With RPBE on r²SCAN geometries, we obtain for Bi impurity in Zr (P6<sub>3</sub>/mmc) (remark: the same calculation in r2SCAN missed its lab check on differences between solutes) an equilibrium activation energy for diffusion by the vacancy mechanism, relative to its most stable site of 2.49 eV.
Calculations on dissolved K in Ta (Im-3m) with optB86b-vdW on r²SCAN geometries (remark: the same calculation in r2SCAN missed its lab check on differences between solutes; may not be converged with the cell's size; this route is in doubt) yield an equilibrium activation energy for diffusion by the vacancy mechanism, relative to its most stable site of 2.96 eV.